Computed values

MnFeSi4 (No. 123)
functional: r2SCAN
net spin moment: 0.00 μ_B/atom

CoZrRuO6 (No. 14)
functional: r2SCAN+U
net spin moment: 0.00 μ_B/atom

K2LiIrH6 (No. 164)
functional: r2SCAN
net spin moment: 0.00 μ_B/atom

NiHf2O5 (No. 14)
functional: r2SCAN+U
net spin moment: 0.00 μ_B/atom

BiMoSbSe5 (No. 1)
functional: r2SCAN+rVV10
net spin moment: 0.00 μ_B/atom

CdTe (No. 55)
functional: HSE06+D3
net spin moment: 0.00 μ_B/atom

Mn2Au2O5 (C2/m)
functional: r2SCAN+U
net spin moment: 0.00 μ_B/atom

NaCuF3 (P-1)
functional: r2SCAN
net spin moment: 0.00 μ_B/atom

NaNbO3 (Pbcm)
functional: r2SCAN
net spin moment: 0.00 μ_B/atom

Be(SCN)2 (No. 156)
functional: r2SCAN+rVV10
net spin moment: 0.00 μ_B/atom

Ga2Te3 (P21/c)
functional: r2SCAN
net spin moment: 0.00 μ_B/atom

BaNiC (P21/m)
functional: r2SCAN
remark: the magnetic order is undecided
net spin moment: 0.05 μ_B/atom

CuFe2O4 (No. 74)
functional: r2SCAN+U
net spin moment: 0.00 μ_B/atom
experiment: CuFe2O4 (phase not stated): saturation moment per atom 0.186 μB (0 K, annealed at 360 °C)

TlBiO4 (Pmc21)
functional: r2SCAN
net spin moment: 0.00 μ_B/atom

Ga2SnO3 (No. 4)
functional: r2SCAN+rVV10
net spin moment: 0.00 μ_B/atom

Ni2CuC2 (No. 127)
functional: r2SCAN
net spin moment: 0.00 μ_B/atom

Sr2NiN2 (No. 139)
functional: r2SCAN
remark: the magnetic order is undecided
net spin moment: 0.00 μ_B/atom

Fe2AgGe (No. 143)
functional: r2SCAN
remark: the magnetic order is undecided
net spin moment: 1.05 μ_B/atom

BiGaO2 (No. 72)
functional: r2SCAN+rVV10
net spin moment: 0.00 μ_B/atom

SiTe2Se2 (No. 144)
functional: r2SCAN+rVV10
net spin moment: 0.00 μ_B/atom

LiMnSi (No. 129)
functional: r2SCAN
remark: the magnetic order is undecided
net spin moment: 0.00 μ_B/atom

InO (No. 139)
functional: r2SCAN+rVV10
net spin moment: 0.00 μ_B/atom

Mn2Pd3S6 (No. 51)
functional: r2SCAN
net spin moment: 0.73 μ_B/atom

Mg3O2(TeO3) (Cmc21)
functional: r2SCAN+rVV10
net spin moment: 0.00 μ_B/atom

Cu2Mo2Te5 (No. 149)
functional: r2SCAN+rVV10
net spin moment: 0.00 μ_B/atom

ordered LaFeGe0.5Si1.5 (No. 38)
functional: r2SCAN
remark: the magnetic order is undecided
net spin moment: 0.67 μ_B/atom

BeP2S6 (No. 122)
functional: r2SCAN
net spin moment: 0.00 μ_B/atom

CuNbO2(CO3) (No. 56)
functional: r2SCAN
net spin moment: 0.00 μ_B/atom

ordered Cs0.5Li0.5Cl (No. 152)
functional: PBE0
net spin moment: 0.00 μ_B/atom

ScGa2CrSe6 (No. 8)
functional: r2SCAN+rVV10
net spin moment: 0.00 μ_B/atom

CaLaFeO4 (No. 129)
functional: HSE06
net spin moment: 0.00 μ_B/atom

Co2Zr2TaN5 (No. 2)
functional: r2SCAN
net spin moment: 0.00 μ_B/atom